Calculations on WS2F2 (Cmcm) with r2SCANh yield a calculated E_g of 2.03 eV.